Computed values

## body-centered cubic molybdenum, (111) surface plane, 6.3 Å film
BLYP results
surface energy: 2.53 J/m2
expt.: Mo (Im-3m): mean surface energy 1.96 J/m² (solid-vapor, at the melting point)

## Mn3CoB4 [Pm]
SevenNet-0 (machine-learned potential) results
bulk modulus: 208 GPa